DFT results

Task: estimate the DD-PBE0 on HSE06 geometries result for the Ca_{Al}–Ca_{Al} center in aluminium nitride (charge -1, spin 1/2, about Cs symmetry, nucleus: Al with 4 N at 1.84 to 1.91 Å, 2.99 Å from the atom with the most spin).
Answer: quadrupole coupling constant CQ(²⁷Al) -4.03 MHz and local spin population from Voronoi analysis -0.001 electrons